Computed values

| Crystal | Space group | Method | Remark | Electron effective mass m* [m_0] |
|---|---|---|---|---|
| AlB4N5 | I-4 | TM | - | 0.41 |
| Rb2AgSb | Cmcm | HLE17 | - | 0.27 |
| tetragonal LaGe$_{2}$NbO$_{8}$ | I-4, no. 82 | HSE | doubtful | 1.73 |
| cubic TaRuP | F-43m, no. 216 | r2SCAN+rVV10 | - | 0.30 |